[HSE06] HfSeBr₂ (space group R3m, No. 160): heat of formation = -0.9 eV atom⁻¹
[PBEsol+DMFT] AuPd₄In (space group Cmmm, No. 65): max. long-lived d moment (PM state) = 0.013 μ_B, maximum instantaneous local moment of a d shell = 0.655 μ_B, QP mass enhancement = 1.041
[HSE06] Cs₃RhCl₆ (space group R3̄, No. 148): theoretical band gap = 3.7 eV
[AM05] In3P2As (space group I-4m2) (remark: doubtful: the gap is so narrow that the bands may be inverted): electron effective mass m* = 0.02 m₀